Simulation summary

Q: What does HSE12s give for a (10-10)-oriented surface of hexagonal Al5Mn (space group P-62m, #189) (4.0 Å thin film) (remark: doubtful)?
A: The work function Φ is 4.1 eV.

Task: estimate the LDA result for a Sn-for-Bi substitution (next to 2 S and 4 Te) in a sheet of Bi2Sb4S4Te5 (sublattice concentration 1/4).
Answer: work function Φ 5.2 eV